DFT results

Formula	Space group	Case	Method	Defect formation enthalpy ΔH$_f$ [eV]
AlSc$_3$O	Pm$\bar{3}$m	neutral Al on the Sc site ($\mathrm{Al_{Sc}}$), pure-element reservoirs, 40-atom supercell	PET-OMat-S (machine-learned potential)	1.74